DFT results

- Ag₂HgPbS₂Te₂ (Fmm2): r2SCAN+SOC mean density of states in a window of roughly ±0.2 eV centred on EF 0.261 states/eV per atom
- beta-MoSi₂, [1-100]–[0001] shear strain: +3.6%: PBEsol0 computed band gap Eg 1.16 eV
- Y₂O₂Te (I4/mmm): GGA-PBEsol lowest zone-center optical phonon frequency (negative if imaginary) 72.34 cm^-1, mean phonon thermal conductivity κph at a temperature of 300 K 4.309 W/mK, in-plane (⊥ c) lattice thermal conductivity at room temperature 5.856 W/mK, Tr(κL)/3 at room temperature with zero isotopic mass variance 4.333 W/mK
- δ-TiN, under biaxial strain of +1% in the (001) plane: r²SCAN mean density of states in a window of roughly ±0.2 eV centred on EF 0.415 states/eV per atom, average vF 7.154 10⁵ m/s, intraband plasma frequency ωp (isotropic average) 7.741 eV, bare in-plane plasma frequency ωp,ab 7.691 eV, c-axis unscreened plasma energy 7.838 eV, (ρλ)_avg over directions 6.096 10⁻¹⁶ Ω m² [measured: unstrained TiN (Fm-3m): plasma energy 7 eV]
- LaAuSe2 (Pnnm): r2SCAN+D3(BJ) (remark: doubtful) reciprocal of the direction-averaged inverse hole effective mass 0.723 m_0
- ZrAuIn (F-43m): GW (G0W0 from HSE06) computed Eg^dir 0.985 eV
- Rb₂PdF₅ (P4/mmm), +2.4% biaxial (100) strain at constant perpendicular cell length: MS0 mean density of states in a window of roughly ±0.2 eV centred on EF 0.071 states/eV per atom
- Li4CdN2 (R-3m): GGA-PBEsol lowest zone-center optical phonon frequency (negative if imaginary) 156.9 cm^-1, mean high-frequency relative permittivity 6.771, long-wavelength index of refraction (isotropic average) 2.602
- δ-Al₃Ni₂: r2SCAN+rVV10 average volume per atom 13.4 Å^3/atom
- MgZnHgCl₆ (Cm): rVV10 formation energy per atom -1.33 eV/atom
- Ta₂MoC₂Si (I4mm): r²SCAN formation energy per atom -0.19 eV/atom
- KAgF₂ (P6₃/mmc): GGA-PBEsol static dielectric constant 8.8
- Ca3Se2Te (P-3m1), at 1 GPa: DFT-LDA computed Eg^dir 2.094 eV
- InAl3N3P (Pm): GGA-PBEsol formation energy per atom -0.78 eV/atom
- ScNiAs (F-43m), -1.5% biaxial (001) strain at constant perpendicular cell length: HSE computed band gap Eg 0.70 eV
- ZrHfCN (I-4m2): WC computed band gap Eg 0.00 eV
- ZrTiGe (P4/nmm): MS1 mean density of states in a window of roughly ±0.4 eV centred on EF 0.796 states/eV per atom
- HfFe₂Sn (Fm-3m): DFT-LDA mean density of states in a window of roughly ±0.4 eV centred on EF 0.604 states/eV per atom
- Li₃MoO₃F₃ (R3), under biaxial strain of +2% in the (0001) plane: HSE computed Eg^dir 5.709 eV
- Li₄AgAu₃S₄ (C2/m): HSE computed band gap Eg 2.21 eV
- Ta3Hg (Pm-3n): HSE12 computed band gap Eg 0.00 eV
- HgCdZn6Se8 (P-42m): GGA-PBEsol electron effective mass 0.07 m_0
- RhIn₂ (Fm-3m): r2SCAN-L computed band gap Eg 0.00 eV
- SrMg₂As₂O₈ (R-3): r2SCAN+D3(BJ) reciprocal of the direction-averaged inverse hole effective mass 2.989 m_0